{"formula": "intermetallic TaNb₃Mo", "sg": "No. 2", "xc": "MACE-MPA-0 (machine-learned potential)", "incompressibility [GPa]": 201}
{"formula": "Zr₄GaC (zirconium gallium carbide)", "sg": "No. 124", "xc": "MACE-MPA-0 (machine-learned potential)", "incompressibility [GPa]": 113}
{"formula": "intermetallic Mg₄Pt₂Ga₃", "sg": "No. 12", "xc": "PBEsol", "incompressibility [GPa]": 80}
{"formula": "GaAlS2Se", "sg": "Cm", "xc": "PET-OMat-S+D3(BJ) (machine-learned potential)", "incompressibility [GPa]": 35}
{"formula": "PtNi2Cu4", "sg": "R3m", "xc": "PET-OMat-S (machine-learned potential)", "incompressibility [GPa]": 174}
{"formula": "intermetallic MgZr₃", "sg": "No. 69", "xc": "r2SCAN", "incompressibility [GPa]": 82}
{"formula": "Sc₅TiAs₆ (scandium titanium arsenide)", "sg": "No. 12", "xc": "MACE-MPA-0 (machine-learned potential)", "incompressibility [GPa]": 86}
{"formula": "K₅H₄F", "sg": "No. 71", "xc": "PBEsol", "incompressibility [GPa]": 17}
{"formula": "PbCdOCl₂", "sg": "No. 14", "xc": "PBEsol", "incompressibility [GPa]": 28}
{"formula": "InAlBP₃", "sg": "No. 31", "xc": "PBEsol", "incompressibility [GPa]": 91}
{"formula": "Pd4Au5", "sg": "Immm", "xc": "PET-OMat-S (machine-learned potential)", "incompressibility [GPa]": 150}
{"formula": "Nb₂MoSiGe", "sg": "No. 26", "xc": "PET-OMat-S (machine-learned potential)", "incompressibility [GPa]": 188}
{"formula": "Mg₂TeCl₂", "sg": "No. 12", "xc": "r2SCAN+D3(BJ)", "incompressibility [GPa]": 30}
{"formula": "intermetallic RuIrCo₃", "sg": "No. 44", "xc": "PBEsol", "incompressibility [GPa]": 289}
{"formula": "ordered AlSb₀.₇₅P₀.₂₅", "sg": "No. 215", "xc": "PET-MAD-S 1.6 (machine-learned potential)", "incompressibility [GPa]": 56}
{"formula": "intermetallic WCo₂Ni", "sg": "No. 119", "xc": "SevenNet-0 (machine-learned potential)", "incompressibility [GPa]": 252}
{"formula": "CdSn4Se5", "sg": "I4/mmm", "xc": "PBEsol", "incompressibility [GPa]": 55}
{"formula": "Ag8Ge", "sg": "I4/mmm", "xc": "PET-OMat-S (machine-learned potential)", "incompressibility [GPa]": 84}
{"formula": "In2Al3Ga3P6Sb2", "sg": "Cm", "xc": "PET-OMAD-S (machine-learned potential)", "incompressibility [GPa]": 67}
{"formula": "intermetallic IrCu₃", "sg": "No. 194", "xc": "PBEsol", "incompressibility [GPa]": 212}
{"formula": "Mn₄NiAuN₂ (manganese nickel gold nitride)", "sg": "No. 187", "xc": "PBEsol", "incompressibility [GPa]": 220}
{"formula": "Sc5Co", "sg": "C2/m", "xc": "PET-OMat-S (machine-learned potential)", "incompressibility [GPa]": 57}
{"formula": "Sn₂PtS₅Se", "sg": "No. 8", "xc": "rVV10", "incompressibility [GPa]": 40}
{"formula": "intermetallic TiTa₅Ni₂", "sg": "No. 115", "xc": "HSE06", "incompressibility [GPa]": 206}